In experiments on SrB4O7 (Pmn21), the density is 4.01 g/cm³ (orthorhombic, single crystal). strontium tetraborate (space group Pmn2₁) was studied in r²SCAN+rVV10, where its density equals 4.05 g/cm³, its energy above competing phases equals -48 meV/atom and its cohesive energy equals 6.81 eV/atom. beta1-trinickel silicide was studied in r²SCAN, where its ratio of the second-greatest to the greatest of the three principal plasma energies equals 1, its share of sunlight that a flat surface absorbs equals 34 %, its transmittance of daylight through a film 10 nm thick equals 16.7 %, its plasmonic quality −ε1/ε2 at 555 nm equals 0.61, its reflectance at 555 nm equals 69 % and its contrast of the reflectance between polarisations at 555 nm equals 0 points.